compound & space group & case & functional & calculated bandgap [eV] \\
\hline
BrCs$_{2}$I$_{5}$K$_{4}$ & Amm2 & +5.4% shear, axes [001] and [010] & r²SCAN & 4.39 \\
BiGaSe$_{2}$Te & P3m1 & +0.8% equibiaxial strain in (0001) & LDA & 0.00 \\